Simulation summary

r2SCAN with HSE06 band edges + a polaron self-interaction correction run on hafnon (hafnium orthosilicate), cadmium substitutional on hafnium, optimal growth conditions for doping, Cd at -1.59 eV and Hf at -9.37 eV on a chemical-potential scale where the pure elements are 0 (remark: not checked against measurements) finished: E_form at the VBM (q = -1) = 5.84 eV
r2SCAN with HSE06 band edges run on ordered ZnSe₀.₂₅S₀.₇₅ (P-43m), phosphorus substitutional on sulfur, alloy with ordered site occupancies, growth conditions best suited to forming the defect, μ_P − μ_P(elemental) = -0.4 eV, μ_S − μ_S(elemental) = -1.77 eV (remark: not converged with the cell's size; not checked against measurements) finished: E_form at the VBM (q = +1) = 1.02 eV
r2SCAN with HSE06 band edges run on zinc-blende ZnSe (F-43m), barium substitutional on zinc, optimal growth conditions for doping, Ba at -3.07 eV and Zn at 0 eV on a chemical-potential scale where the pure elements are 0 (remark: not converged with the cell's size; not checked against measurements) finished: E_form at the VBM (q = +2) = 2.04 eV, E_form at the VBM (q = 0) = 2.38 eV, formation energy for E_F in the middle of the band gap = 2.38 eV
r2SCAN with HSE06 band edges run on ceria (cerium(IV) oxide) (Fm-3m), rhodium substitutional on cerium, optimal growth conditions for doping, Rh at -0.41 eV and Ce at -8.7 eV on a chemical-potential scale where the pure elements are 0 (remark: not checked against measurements) finished: E_form at the VBM (q = +6) = -3.83 eV, E_form at the VBM (q = +5) = -3.40 eV, E_form at the VBM (q = +4) = -2.23 eV, E_form at the VBM (q = +3) = -0.62 eV, E_form at the VBM (q = +2) = 0.64 eV, E_form at the VBM (q = +1) = 1.36 eV